rev-vdW-DF2//r2SCAN+rVV10 run on clean Si(001)-(2×1) under −1.5% biaxial strain, reaction SiH2Cl2(g) → SiH2Cl* + Cl* (dissociative adsorption; the two halves go to the two atoms of one dimer) at whichever two nearby dimer atoms give the lowest path (bare Si and bare Si), lateral cell area of 2.29 nm² (remark: not checked against measurements) finished: binding energy before reaction (negative if bound) = -0.43 eV, ΔE_rxn from the separated reactants to the product = -2.14 eV